Relaxed structures from a DFT study of Fe on Si's site at the C core of the Lomer edge dislocation in SiC (F-43m)

They can include metastable forms and reference structures, such as a clean host or a free molecule. Learned potentials proposed many of the starting structures, and made any amorphous part.

The defect in the dipole's cell (C280FeSi279, net moment 4 μB), relaxed in r2SCAN:
560
Lattice="15.3561 -15.482 -1.5404 15.3562 15.482 1.5401 0 0 12.3218" pbc="T T T"
Si 15.312 -13.825 0
C 13.913 -12.659 0
C 16.967 -12.729 -0.001
Si 15.748 -9.398 0
Si 18.826 -9.442 0
Si 12.74 -9.322 0.001
Si 9.731 -9.209 0
C 20.431 -8.352 0
C 14.277 -8.264 0.001
C 17.313 -8.302 0
C 8.189 -8.196 0
C 11.272 -8.209 0
Si 6.65 -5.162 0
Si 9.727 -5.162 0
Si 12.735 -5.07 0.001
Si 15.733 -4.985 0
Si 18.821 -4.945 0
Si 21.966 -4.878 0
Si 25.12 -4.88 0
C 8.189 -4.177 0
C 5.179 -4.059 0
C 11.197 -4.058 0.001
C 14.164 -3.904 0
C 17.215 -3.856 0
C 20.34 -3.787 0
C 26.747 -3.793 0
C 23.543 -3.693 0
Si 7.038 -1.04 0
Si 9.338 -1.04 0
Si 4.177 -0.679 0
Si 12.197 -0.675 0
Si 1.124 -0.587 0
Si 15.249 -0.58 0
Si 18.355 -0.512 0
Si 28.73 -0.52 0.001
Si 21.551 -0.362 0
Si 25.535 -0.368 0.001
C 15.065 -14.913 1.538
Si 14.073 -11.571 1.54
Si 17.12 -11.633 1.538
C 18.758 -10.561 1.54
C 15.663 -10.491 1.528
C 12.678 -10.378 1.541
Si 8.189 -7.184 1.54
Si 11.275 -7.188 1.54
Si 14.288 -7.195 1.537
Si 17.326 -7.191 1.54
Si 20.433 -7.202 1.54
Si 23.542 -7.207 1.54
C 6.642 -6.177 1.541
C 9.737 -6.177 1.541
C 12.779 -6.117 1.54
C 15.788 -6.079 1.54
C 18.867 -6.071 1.539
C 21.988 -6.034 1.54
Si 8.189 -3.175 1.541
Si 5.252 -3.017 1.54
Si 11.126 -3.016 1.541
Si 14.041 -2.818 1.54
Si 17.097 -2.754 1.539
Si 20.259 -2.661 1.539
Si 26.83 -2.669 1.54
Si 23.544 -2.537 1.54
C 6.772 -2.049 1.541
C 9.604 -2.049 1.541
C 3.93 -1.76 1.54
C 12.445 -1.757 1.541
C 15.464 -1.667 1.54
C 18.56 -1.607 1.539
C 28.527 -1.617 1.54
C 21.773 -1.477 1.539
C 25.313 -1.484 1.54
Si 6.233 1.435 1.54
Si 10.139 1.436 1.541
Si 3.046 1.595 1.54
Si 13.327 1.599 1.54
Si 16.417 1.664 1.54
Si 19.438 1.76 1.54
Si 27.646 1.752 1.54
Si 22.254 2.086 1.54
Si 24.831 2.083 1.54
C 8.186 2.41 1.54
C 4.778 2.655 1.54
C 11.594 2.656 1.54
C 14.762 2.758 1.54
C 17.815 2.831 1.54
C 20.701 3.05 1.54
C 26.386 3.044 1.541
C 23.544 3.322 1.541
Si 6.62 5.946 1.54
Si 9.751 5.946 1.54
Si 12.902 6.04 1.54
Si 15.984 6.085 1.54
Si 18.994 6.163 1.54
Si 22.003 6.275 1.54
C 8.186 7.111 1.54
C 11.298 7.129 1.54
C 14.417 7.177 1.54
C 17.455 7.217 1.54
C 20.462 7.275 1.54
Si 18.997 10.409 1.54
Si 12.91 10.532 1.54
Si 16 10.492 1.54
C 14.516 11.62 1.54
C 17.568 11.574 1.54
Si 15.308 -13.827 3.078
C 13.9 -12.673 3.071
C 16.965 -12.732 3.075
Si 15.746 -9.402 3.073
Si 18.823 -9.44 3.08
Si 12.739 -9.324 3.08
Si 9.731 -9.209 3.08
C 20.43 -8.351 3.081
C 14.277 -8.266 3.073
C 17.312 -8.301 3.079
C 8.19 -8.196 3.081
C 11.273 -8.21 3.08
Si 6.651 -5.163 3.081
Si 9.729 -5.164 3.081
Si 12.74 -5.071 3.078
Si 15.735 -4.982 3.076
Si 18.827 -4.938 3.075
Si 21.967 -4.877 3.08
Si 25.121 -4.88 3.08
C 8.191 -4.178 3.082
C 5.18 -4.06 3.081
C 11.2 -4.06 3.082
C 14.166 -3.903 3.08
C 17.217 -3.854 3.078
C 20.344 -3.783 3.077
C 26.748 -3.793 3.081
C 23.544 -3.692 3.08
Si 7.038 -1.039 3.081
Si 9.338 -1.04 3.081
Si 4.177 -0.679 3.081
Si 12.198 -0.676 3.081
Si 1.124 -0.587 3.08
Si 15.25 -0.58 3.081
Si 18.355 -0.513 3.08
Si 28.73 -0.52 3.079
Si 21.55 -0.363 3.08
Si 25.535 -0.368 3.079
C 5.896 0.376 3.081
C 10.477 0.377 3.081
C 2.797 0.512 3.08
C 13.576 0.516 3.081
C 16.664 0.578 3.081
C 19.761 0.675 3.081
C 27.319 0.663 3.078
C 22.723 1.069 3.08
C 24.36 1.066 3.08
Si 8.186 3.578 3.081
Si 4.904 3.762 3.08
Si 11.466 3.762 3.081
Si 14.607 3.851 3.081
Si 17.657 3.919 3.081
Si 20.609 4.101 3.081
Si 26.479 4.096 3.081
Si 23.544 4.287 3.081
C 6.594 4.784 3.081
C 9.777 4.783 3.081
C 12.97 4.922 3.081
C 16.067 4.993 3.081
C 19.054 5.109 3.081
C 22.014 5.269 3.081
C 25.075 5.268 3.081
Si 11.295 8.278 3.081
Si 14.406 8.289 3.081
Si 17.445 8.286 3.081
Si 20.46 8.295 3.081
C 9.742 9.446 3.081
C 12.864 9.406 3.081
C 15.944 9.399 3.08
C 18.955 9.363 3.081
Si 14.635 12.72 3.08
Si 17.691 12.658 3.08
C 16.267 13.808 3.08
C 15.623 -10.537 4.545
C 15.064 -14.911 4.62
Si 14.064 -11.585 4.61
Si 17.112 -11.633 4.62
C 18.75 -10.557 4.621
C 12.673 -10.386 4.616
Si 8.192 -7.185 4.621
Si 11.281 -7.192 4.62
Si 14.311 -7.194 4.6
Si 17.339 -7.175 4.613
Si 20.435 -7.197 4.618
Si 23.543 -7.206 4.62
C 6.644 -6.178 4.621
C 9.742 -6.18 4.622
C 12.786 -6.122 4.622
C 15.796 -6.072 4.616
C 18.879 -6.055 4.609
C 21.991 -6.033 4.62
Si 8.189 -3.175 4.621
Si 5.252 -3.017 4.621
Si 11.127 -3.017 4.622
Si 14.042 -2.819 4.621
Si 17.098 -2.755 4.62
Si 20.259 -2.663 4.62
Si 26.831 -2.668 4.621
Si 23.545 -2.537 4.62
C 6.773 -2.049 4.621
C 9.605 -2.049 4.622
C 3.93 -1.76 4.621
C 12.446 -1.757 4.621
C 15.465 -1.668 4.621
C 18.56 -1.609 4.621
C 28.528 -1.615 4.62
C 21.773 -1.478 4.62
C 25.315 -1.482 4.62
Si 6.232 1.436 4.621
Si 10.14 1.436 4.621
Si 3.047 1.595 4.62
Si 13.327 1.599 4.621
Si 16.417 1.663 4.621
Si 27.641 1.747 4.616
Si 19.438 1.76 4.621
Si 22.253 2.086 4.621
Si 24.829 2.082 4.62
C 8.185 2.41 4.621
C 4.776 2.656 4.621
C 11.594 2.656 4.621
C 14.762 2.758 4.621
C 17.815 2.831 4.621
C 20.7 3.049 4.621
C 26.383 3.042 4.619
C 23.543 3.321 4.621
Si 6.619 5.947 4.621
Si 9.751 5.946 4.621
Si 12.903 6.04 4.621
Si 15.984 6.085 4.621
Si 18.994 6.163 4.621
Si 22.004 6.275 4.621
C 8.186 7.111 4.621
C 11.298 7.129 4.621
C 14.417 7.177 4.621
C 17.455 7.217 4.621
C 20.462 7.275 4.621
Si 18.998 10.409 4.621
Si 12.911 10.532 4.621
Si 16 10.492 4.621
C 14.517 11.62 4.621
C 17.568 11.574 4.621
Si 15.307 -13.825 6.161
C 13.907 -12.662 6.161
C 16.961 -12.726 6.16
Si 12.744 -9.356 6.162
Fe 15.782 -9.411 6.162
Si 18.82 -9.434 6.16
Si 9.734 -9.213 6.161
C 20.435 -8.346 6.161
C 8.194 -8.197 6.161
C 11.286 -8.214 6.161
C 14.253 -8.238 6.164
C 17.374 -8.215 6.16
Si 6.652 -5.163 6.161
Si 9.731 -5.164 6.161
Si 12.742 -5.073 6.162
Si 15.735 -4.984 6.161
Si 18.826 -4.942 6.161
Si 21.968 -4.877 6.161
Si 25.121 -4.88 6.161
C 8.191 -4.179 6.161
C 5.181 -4.06 6.161
C 11.202 -4.061 6.161
C 14.167 -3.904 6.161
C 17.217 -3.856 6.161
C 20.343 -3.785 6.161
C 26.748 -3.792 6.161
C 23.545 -3.692 6.161
Si 7.038 -1.039 6.161
Si 9.338 -1.04 6.161
Si 4.176 -0.678 6.161
Si 12.198 -0.676 6.161
Si 1.124 -0.585 6.161
Si 15.25 -0.581 6.161
Si 18.355 -0.513 6.161
Si 28.73 -0.519 6.161
Si 21.55 -0.363 6.161
Si 25.535 -0.367 6.161
C 5.896 0.377 6.161
C 10.477 0.377 6.161
C 2.797 0.513 6.161
C 13.576 0.516 6.161
C 16.664 0.578 6.161
C 19.761 0.675 6.161
C 27.321 0.666 6.16
C 22.723 1.069 6.161
C 24.36 1.066 6.161
Si 8.184 3.578 6.161
Si 4.9 3.764 6.161
Si 11.466 3.762 6.161
Si 14.607 3.851 6.161
Si 17.657 3.919 6.161
Si 20.609 4.101 6.161
Si 26.474 4.092 6.159
Si 23.543 4.286 6.161
C 6.592 4.785 6.161
C 9.777 4.784 6.161
C 12.97 4.922 6.161
C 16.067 4.993 6.161
C 19.054 5.109 6.161
C 22.014 5.269 6.161
C 25.074 5.267 6.161
Si 11.296 8.278 6.161
Si 14.406 8.289 6.161
Si 17.445 8.286 6.161
Si 20.461 8.295 6.161
C 9.743 9.446 6.161
C 12.864 9.406 6.161
C 15.944 9.399 6.161
C 18.955 9.363 6.161
Si 14.635 12.721 6.161
Si 17.691 12.659 6.161
C 16.267 13.809 6.161
C 15.064 -14.911 7.701
Si 14.061 -11.586 7.713
Si 17.112 -11.632 7.699
C 18.749 -10.557 7.699
C 12.672 -10.386 7.708
Si 8.191 -7.185 7.702
Si 11.281 -7.192 7.703
Si 14.309 -7.192 7.725
Si 17.338 -7.176 7.708
Si 20.435 -7.197 7.703
Si 23.543 -7.206 7.701
C 6.644 -6.178 7.701
C 9.741 -6.18 7.7
C 12.785 -6.121 7.702
C 15.795 -6.072 7.706
C 18.878 -6.055 7.712
C 21.991 -6.032 7.701
Si 8.189 -3.175 7.701
Si 5.252 -3.017 7.701
Si 11.127 -3.017 7.701
Si 14.042 -2.819 7.702
Si 17.098 -2.755 7.702
Si 20.259 -2.663 7.702
Si 26.831 -2.668 7.701
Si 23.545 -2.537 7.701
C 6.773 -2.049 7.701
C 9.605 -2.049 7.701
C 3.93 -1.76 7.701
C 12.446 -1.757 7.701
C 15.465 -1.668 7.702
C 18.56 -1.609 7.701
C 28.527 -1.615 7.701
C 21.773 -1.478 7.701
C 25.315 -1.482 7.701
Si 6.231 1.436 7.701
Si 10.14 1.436 7.701
Si 3.043 1.598 7.701
Si 13.327 1.599 7.701
Si 16.417 1.663 7.701
Si 19.438 1.759 7.701
Si 27.644 1.751 7.701
Si 22.253 2.086 7.701
Si 24.829 2.082 7.701
C 8.184 2.41 7.701
C 4.774 2.656 7.701
C 11.594 2.656 7.701
C 14.762 2.758 7.701
C 17.815 2.831 7.701
C 20.7 3.049 7.701
C 26.383 3.043 7.701
C 23.543 3.321 7.701
Si 6.62 5.947 7.701
Si 9.752 5.946 7.701
Si 12.903 6.04 7.701
Si 15.984 6.085 7.701
Si 18.995 6.163 7.701
Si 22.005 6.274 7.701
C 8.187 7.112 7.701
C 11.299 7.129 7.701
C 14.417 7.177 7.701
C 17.456 7.217 7.701
C 20.463 7.274 7.701
Si 18.998 10.409 7.701
Si 12.911 10.533 7.701
Si 16 10.492 7.701
C 14.517 11.62 7.701
C 17.568 11.574 7.701
C 15.619 -10.536 7.777
Si 15.307 -13.827 9.244
C 16.964 -12.73 9.245
Si 18.823 -9.439 9.241
Si 12.739 -9.324 9.243
Si 9.73 -9.209 9.242
C 20.429 -8.351 9.241
C 17.311 -8.301 9.242
C 8.19 -8.196 9.242
C 11.273 -8.21 9.243
Si 6.651 -5.163 9.241
Si 9.729 -5.164 9.241
Si 12.739 -5.07 9.245
Si 15.735 -4.981 9.246
Si 18.827 -4.938 9.246
Si 21.967 -4.877 9.242
Si 25.121 -4.88 9.241
C 8.19 -4.178 9.241
C 5.18 -4.06 9.241
C 11.199 -4.06 9.241
C 14.166 -3.903 9.243
C 17.217 -3.854 9.244
C 20.344 -3.783 9.245
C 26.748 -3.792 9.241
C 23.544 -3.692 9.242
Si 7.038 -1.039 9.241
Si 9.338 -1.04 9.241
Si 4.176 -0.678 9.241
Si 12.197 -0.676 9.242
Si 1.124 -0.585 9.242
Si 15.25 -0.58 9.242
Si 18.355 -0.513 9.242
Si 28.73 -0.519 9.242
Si 21.55 -0.363 9.242
Si 25.535 -0.367 9.242
C 5.896 0.377 9.241
C 10.477 0.377 9.241
C 2.796 0.514 9.241
C 13.576 0.516 9.242
C 16.664 0.578 9.242
C 19.761 0.675 9.242
C 27.321 0.666 9.242
C 22.723 1.069 9.242
C 24.36 1.066 9.242
Si 8.184 3.578 9.241
Si 4.9 3.764 9.24
Si 11.466 3.762 9.242
Si 14.607 3.851 9.241
Si 17.657 3.919 9.241
Si 20.609 4.101 9.241
Si 26.473 4.091 9.244
Si 23.543 4.286 9.242
C 6.592 4.785 9.241
C 9.777 4.784 9.241
C 12.97 4.922 9.242
C 16.066 4.993 9.242
C 19.054 5.109 9.241
C 22.014 5.27 9.242
C 25.074 5.267 9.242
Si 11.296 8.278 9.241
Si 14.406 8.289 9.242
Si 17.445 8.286 9.242
Si 20.461 8.295 9.242
C 9.743 9.446 9.242
C 12.864 9.406 9.241
C 15.944 9.399 9.241
C 18.955 9.363 9.241
Si 14.635 12.722 9.241
Si 17.691 12.659 9.241
C 16.267 13.809 9.241
C 13.899 -12.673 9.251
Si 15.745 -9.401 9.25
C 14.276 -8.265 9.251
C 15.065 -14.913 10.783
Si 14.073 -11.571 10.783
Si 17.119 -11.632 10.784
C 18.757 -10.561 10.781
C 15.663 -10.49 10.793
C 12.678 -10.378 10.782
Si 8.189 -7.184 10.782
Si 11.274 -7.188 10.783
Si 14.288 -7.194 10.787
Si 17.326 -7.191 10.782
Si 20.433 -7.202 10.781
Si 23.542 -7.207 10.781
C 6.642 -6.177 10.782
C 9.736 -6.177 10.782
C 12.778 -6.117 10.783
C 15.788 -6.079 10.783
C 18.867 -6.071 10.782
C 21.988 -6.034 10.781
Si 8.188 -3.175 10.781
Si 5.251 -3.017 10.781
Si 11.126 -3.016 10.782
Si 14.041 -2.818 10.783
Si 17.097 -2.754 10.783
Si 20.259 -2.661 10.783
Si 26.83 -2.668 10.782
Si 23.544 -2.537 10.782
C 6.772 -2.049 10.781
C 9.604 -2.049 10.781
C 3.93 -1.76 10.781
C 12.445 -1.757 10.782
C 15.464 -1.667 10.782
C 18.56 -1.607 10.783
C 28.527 -1.615 10.782
C 21.773 -1.477 10.783
C 25.315 -1.482 10.782
Si 6.232 1.436 10.781
Si 10.139 1.436 10.782
Si 3.046 1.596 10.781
Si 13.326 1.599 10.782
Si 16.417 1.664 10.782
Si 27.641 1.747 10.787
Si 19.438 1.76 10.782
Si 22.253 2.086 10.782
Si 24.829 2.082 10.783
C 8.185 2.41 10.782
C 4.776 2.656 10.781
C 11.594 2.656 10.782
C 14.762 2.758 10.782
C 17.815 2.831 10.782
C 20.7 3.05 10.782
C 26.382 3.042 10.784
C 23.543 3.321 10.782
Si 6.619 5.947 10.781
Si 9.751 5.946 10.782
Si 12.902 6.04 10.782
Si 15.984 6.085 10.782
Si 18.994 6.163 10.782
Si 22.003 6.275 10.782
C 8.186 7.111 10.782
C 11.298 7.129 10.782
C 14.417 7.177 10.782
C 17.455 7.217 10.782
C 20.462 7.274 10.782
Si 18.998 10.409 10.782
Si 12.911 10.533 10.782
Si 16 10.492 10.782
C 14.517 11.62 10.782
C 17.568 11.574 10.781
C 5.896 0.376 12.321
C 10.477 0.377 12.322
C 2.797 0.512 12.322
C 13.575 0.517 12.322
C 16.664 0.579 12.322
C 19.761 0.676 12.322
C 27.319 0.663 12.325
C 22.723 1.07 12.322
C 24.36 1.066 12.323
Si 8.185 3.578 12.322
Si 4.904 3.762 12.322
Si 11.466 3.762 12.322
Si 14.607 3.851 12.322
Si 17.657 3.919 12.322
Si 20.609 4.101 12.322
Si 26.478 4.096 12.322
Si 23.544 4.287 12.322
C 6.594 4.784 12.322
C 9.777 4.783 12.322
C 12.97 4.922 12.322
C 16.067 4.993 12.322
C 19.054 5.109 12.322
C 22.014 5.269 12.322
C 25.075 5.267 12.322
Si 11.295 8.278 12.322
Si 14.406 8.289 12.322
Si 17.445 8.286 12.322
Si 20.46 8.295 12.322
C 9.742 9.446 12.322
C 12.864 9.406 12.322
C 15.944 9.399 12.322
C 18.955 9.363 12.322
Si 14.635 12.721 12.322
Si 17.691 12.659 12.322
C 16.267 13.809 12.322
